With rev-vdW-DF2, we obtain for YPt2Ge2 (P4/nmm) (at 3 GPa) a mean density of states in a window of roughly ±0.2 eV centred on E<sub>F</sub> of 0.531 states/eV per atom.
Calculations on In<sub>3</sub>Te<sub>2</sub> (No. 166) (P = 1 GPa) with DFT (LDA) yield a mean density of states in a window of roughly ±0.2 eV centred on E<sub>F</sub> of 0.344 states/eV per atom.
Calculations on GeIn<sub>2</sub>S<sub>4</sub> (No. 119) with DFT (LDA) yield a mean density of states in a window of roughly ±0.2 eV centred on E<sub>F</sub> of 0.182 states/eV per atom.
With optB86b-vdW, we obtain for Ca<sub>2</sub>Co<sub>4</sub>Si<sub>3</sub>Ta (No. 115) a mean density of states in a window of roughly ±0.2 eV centred on E<sub>F</sub> of 0.713 states/eV per atom.
Calculations on HfMoN2 (P4/mmm) (on the lattice of TiMoN2) with optB88-vdW yield a mean density of states in a window of roughly ±0.2 eV centred on E<sub>F</sub> of 0.575 states/eV per atom and a Fermi-surface average of v<sub>F</sub> of 5.346 10⁵ m/s.
With hybrid DFT (HSE06), we obtain for Ta7Ru (I4/mmm) a mean density of states in a window of roughly ±0.2 eV centred on E<sub>F</sub> of 0.677 states/eV per atom.
Calculations on CuSbTe<sub>2</sub> (No. 11) (cell parameters taken from NbCuTe<sub>2</sub>) with DFT (r2SCAN) yield a mean density of states in a window of roughly ±0.2 eV centred on E<sub>F</sub> of 0.260 states/eV per atom.
Calculations on CrP<sub>2</sub>Se<sub>6</sub> (No. 146) with rev-vdW-DF2 yield a mean density of states in a window of roughly ±0.2 eV centred on E<sub>F</sub> of 0.481 states/eV per atom and a largest atomic spin magnetic moment of 2.459 μB.